We ran DFT-r2SCAN on hexagonal La5Mg3N7 (P63/mmc, hexagonal) and found that its ρ is 5.75 g cm⁻³, its formation energy ΔEcp relative to the most competing phases is 57 meV per atom and its atomization energy per atom is 5.16 eV/atom.

We ran DFT-r2SCAN on Ni3In2Sn (P6/mmm) and found that its ρ is 8.55 g cm⁻³, its formation energy ΔEcp relative to the most competing phases is 4 meV per atom, its atomization energy per atom is 3.89 eV/atom and its D(EF) is 0.59 per eV per atom.

When monoclinic TlAsS2 (Cc, monoclinic) is calculated with DFT-r2SCAN, the ρ is 4.95 g cm⁻³ and the atomization energy per atom is 3.01 eV/atom. When TlAsS2 (phase not stated) is measured, the density is 5.53 g/cm³.

We ran DFT-r2SCAN on monoclinic Ca3Al2Ge3O12 (C2, monoclinic) and found that its ρ is 4.08 g cm⁻³, its formation energy ΔEcp relative to the most competing phases is 96 meV per atom and its atomization energy per atom is 5.64 eV/atom. As measured, Ca3Al2Ge3O12 (garnet, Ia-3d) has a density of 4.37 g/cm³ (powder, buoyancy in n-octane).